First-principles data

crystal & symmetry & case & functional & remark & result \\
\hline
strontium gold antimonide (Sr2AuSb) & Amm2, #38 & - & GAM & doubtful: it relaxed to a cell whose proportions differ from the given one's by over 8% & softest optical mode frequency at q = 0 (negative if unstable) 41.57 cm^-1 \\
Na2Li2CaP2 & R-3m & -2.4% uniaxial strain along [1-100], other dimensions held & r2SCAN & - & softest optical mode frequency at q = 0 (negative if unstable) 134.8 cm^-1; average high-frequency dielectric constant 6.502; directionally averaged long-wavelength refractive index 2.550 \\
La2Ag2Al & Immm & on the lattice of Ca2Ag2Al & r2SCAN & - & softest optical mode frequency at q = 0 (negative if unstable) 58.17 cm^-1 \\
scandium indium nitride (Sc2InN3) & P-3m1, #164 & 4 GPa & PBEsol & - & softest optical mode frequency at q = 0 (negative if unstable) 126.3 cm^-1; lattice thermal conductivity (κ_xx + κ_yy + κ_zz)/3 at 300 K 15.10 W/m·K; phonon thermal conductivity perpendicular to the c-axis at 300 K 16.94 W/m·K; lattice thermal conductivity κ_L along c at 300 K 11.43 W/m·K; orientation-averaged phonon thermal conductivity at 300 K for isotopically pure material 15.12 W/m·K \\
La2LiZnSi2 & P-6m2 & - & PBEsol & - & softest optical mode frequency at q = 0 (negative if unstable) 86.58 cm^-1; phonon resistivity ρ_ph perpendicular to c at T = 300 K 76.37 μΩ-cm; c-axis resistivity due to electron-phonon scattering at 300 K 94.81 μΩ-cm; EPC constant λ 0.501; electronic mean free path at T = 300 K 3.135 nm \\
BiOSe & I4/mmm, #139 & uniaxially strained by +1% along [001] & PBEsol & - & softest optical mode frequency at q = 0 (negative if unstable) 53.53 cm^-1; lattice thermal conductivity (κ_xx + κ_yy + κ_zz)/3 at 300 K 2.959 W/m·K; phonon thermal conductivity perpendicular to the c-axis at 300 K 3.635 W/m·K; lattice thermal conductivity κ_L along c at 300 K 1.608 W/m·K; orientation-averaged phonon thermal conductivity at 300 K for isotopically pure material 2.976 W/m·K \\
rubidium potassium gold arsenide (RbKAuAs) & Ama2, #40 & 6 GPa & PBEsol & - & softest optical mode frequency at q = 0 (negative if unstable) 51.28 cm^-1 \\
ZrVGa intermetallic & I4/mmm, #139 & keeping the ZrVSn lattice & PET-OMat-S (machine-learned potential) & - & softest optical mode frequency at q = 0 (negative if unstable) 87.27 cm^-1 \\
S5SeTi2Zr & Cm, #8 & - & r2SCAN+rVV10 & - & softest optical mode frequency at q = 0 (negative if unstable) 65.51 cm^-1 \\
calcium zinc sulfide (CaZn4S5) & I-4m2, #119 & keeping the CaZn4Se5 lattice & r2SCAN & - & softest optical mode frequency at q = 0 (negative if unstable) 49.01 cm^-1; average high-frequency dielectric constant 5.050; directionally averaged long-wavelength refractive index 2.247; birefringence (n_e − n_o) -0.021 \\
TiMo2 intermetallic & Cmmm, #65 & - & r2SCAN & - & softest optical mode frequency at q = 0 (negative if unstable) 135.2 cm^-1 \\
YScAg4 intermetallic & C2/m, #12 & - & r2SCAN & - & softest optical mode frequency at q = 0 (negative if unstable) 76.40 cm^-1 \\